Simulation summary

| compound | system | functional | remark | result |
|---|---|---|---|---|
| N at the Σ7 (321)[-111] symmetric tilt grain boundary in bcc Mo | one solute atom per 0.93 nm² | DFT-r2SCAN | only its sign was checked against measurements | Rice-Wang change in the work of separation per solute atom (negative if embrittling) (solute left where the cleavage finds it) -0.44 eV; change in the work of separation per area (solute left where the cleavage finds it) -0.08 J/m² |
| In at the Σ13 (320)[001] STGB in fcc Cu | 0.69 nm² per solute atom | DFT-PBEsol | only its sign in r2SCAN was checked against measurements | Rice-Wang change in the work of separation per solute atom (negative if embrittling) (solute at its most stable site on either fracture surface) -0.36 eV |
| F interstitial solute at the Sigma 3 (111) symmetric tilt grain boundary with [1-10] tilt axis in CsCl-type NiAl | 0.57 nm² per solute atom | DFT-PBEsol | not checked against measurements | Rice-Wang change in the work of separation per solute atom (negative if embrittling) (solute at its most stable site on either fracture surface) -3.06 eV |
| As_Si substitution at the CSL Σ5 (310)[001] symmetric tilt boundary in CaF2-structured CoSi2 | 0.89 nm² per solute atom | DFT-PBEsol | not checked against measurements; the fracture surfaces are metastable | Rice-Wang change in the work of separation per solute atom (negative if embrittling) (solute at its most stable site on either fracture surface) -1.13 eV |
| scandium at the Σ5 (210)[001] symmetric tilt grain boundary in fcc iridium | 0.83 nm² per solute atom | RPBE | only its sign in r2SCAN was checked against measurements; the fracture surfaces are metastable | Rice-Wang change in the work of separation per solute atom (negative if embrittling) (solute at its most stable site on either fracture surface) -0.47 eV |
| S_Ru at the Σ3 (112)[1-10] STGB in CsCl-type RuAl | 0.87 nm² per solute atom | RPBE | not checked against measurements | Rice-Wang change in the work of separation per solute atom (negative if embrittling) (solute at its most stable site on either fracture surface) -3.07 eV |
| Ta at the (11-23)[1-100] symmetric tilt grain boundary in hcp Ru | one solute atom per 0.83 nm² | DFT-PBEsol | only its sign in r2SCAN was checked against measurements | Rice-Wang change in the work of separation per solute atom (negative if embrittling) (solute at its most stable site on either fracture surface) 0.31 eV |